- reaction AlH3(N(CH3)3)* → AlH3* + N(CH3)3* on Al-terminated γ-TiAl(110) precovered with 17.5 Al per nm², surface cell area 1.37 nm²: harmonic transition-state theory on optB88-vdW//rev-vdW-DF2 (remark: the same calculation in rev-vdW-DF2 missed its lab check on clean surfaces' barriers; may be too fast, as any rise to the separated fragments isn't counted) log10 of the forward rate constant in s⁻¹ at 200 °C 4.7, log10 of the forward rate constant in s⁻¹ at 300 °C 6.2, log10 of the forward rate constant in s⁻¹ at 400 °C 7.3, log10 of the reactive sticking coefficient at 300 °C -0.6
- ferroelectric Pca2_1 HfO<sub>2</sub>(001) film sandwiched between Mo(110) electrodes under short-circuit conditions, 8 cation planes thick, bcc Mo strained to fit the film, abrupt single-domain model, polarization counted from cubic fluorite, with 1 O removed for each outermost cation at its top interface, at the bottom electrode: PBEsol on r2SCAN+rVV10 geometries (remark: the same calculation in r2SCAN+rVV10 missed its lab check; includes any change in the interface's bonding) ΔΦ<sub>B</sub> for electrons (P away from electrode − P toward electrode) -0.64 eV
- amorphous ternary oxide containing indium and zinc in a mole ratio of 2 to 1, O atom (bonded to 3 In and 1 Zn at 2.07 to 2.16 Å), sample 5, generated by quenching, no defect introduced: LAK on r2SCAN geometries (remark: such values missed their lab check; a learned potential made the glass) C_Q(¹⁷O) -2.03 MHz
- a-InGaZnO (In:Ga:Zn = 1:3:2), O atom (bonded to 3 Ga and 1 Zn; 2.67 Å from the defect) at an O vacancy with one H 3.9 Å away (charge -1; as H on metal; the missing O was bonded to 1 Ga and 3 Zn; the metals nearest to the vacant site are Ga at 1.6 Å, Zn at 1.6 Å, Ga at 2.0 Å, Ga at 3.2 Å and Ga at 3.3 Å): DFT (r2SCAN) (remark: not checked against measurements; a learned potential made the glass; it may ionize in a larger cell; metals trap two of the electrons, and in HSE06 such forms are almost never as stable as charge +1; without the cell's charged background, about 0.2 eV higher per unit of positive charge; with the core hole its sign may differ) O 1s binding energy shift in the initial-state approximation, relative to the O mean in the pristine film 0.61 eV, O 1s binding energy shift without final-state effects, relative to the same atom in the absence of the defect -0.23 eV
- amorphous silicon oxyfluoride (SiOF) whose F atomic fraction is 7% (represented by Si<sub>36</sub>F<sub>8</sub>O<sub>68</sub>), reaction Si-O + H2S → Si-SH + H-O of one molecule with one Si-O bond, at one 1.62 Å bond picked for a low transition state, with the attacked Si bonded to 1 F and 3 O, and the leaving O to 2 Si at an angle of 122° to the bond, in the product: r2SCAN+rVV10 (remark: the glass is a bond-switching model) distance between the attacked Si and the leaving O 2.17 Å, separation between the Si under attack and the incoming molecule's S 2.12 Å, S–H distance (S from the molecule, H the transferred atom) 2.69 Å, distance of the transferred hydrogen atom from the leaving oxygen atom 0.97 Å
- Au-atom interstitial in amorphous SiCN:H film material with hydrogen concentration of 39 at.%, Fermi level at the middle of the band gap: r2SCAN+rVV10 on r2SCAN geometries (remark: not checked against measurements; the glass is a bond-switching model; no lower charge was tried) stable charge state q -1 e
- orthorhombic MoN [No. 62], vacancy-mediated migration of Ta, replacing molybdenum, paired with a molybdenum vacancy, axes b < c < a, rich limits from the pure elements or spontaneous vacancy formation, competing compounds not considered: PBEsol on r2SCAN geometries (remark: the same calculation in r2SCAN missed its lab check; the perfect host can distort, which makes this less sure; a lower path may be missing; diffusion in real samples may be far faster) E<sub>a</sub> for diffusion, equilibrium c<sub>v</sub>, Mo-rich 4.10 eV, E<sub>a</sub> for diffusion, equilibrium c<sub>v</sub>, N-rich 3.03 eV
- elementary step SiHCl<sub>3</sub>* → SiHCl<sub>2</sub>* + Cl* on tetragonal MoSi<sub>2</sub>(112) (Si termination) with N(CH<sub>3</sub>)<sub>2</sub> pre-adsorbed at 4.0 per nm², surface cell area 1.24 nm²: harmonic transition-state theory on r2SCAN+rVV10//rev-vdW-DF2 (remark: the same calculation in rev-vdW-DF2 missed its lab check on clean surfaces' barriers; the barrier may be too low, as DFT didn't follow the whole path) log10 of the forward rate constant in s⁻¹ at 200 °C 1.2, log10 of the forward rate constant in s⁻¹ at 300 °C 3.3, log10 of the forward rate constant in s⁻¹ at 400 °C 4.8, log₁₀(k_−1/s⁻¹), reverse step, per site with θ = 1 for each reacting adsorbate, T = 300 °C 0.0, log10 of the unblocked reaction probability per gas-surface encounter at 300 °C (no blocking by the layer) -10.1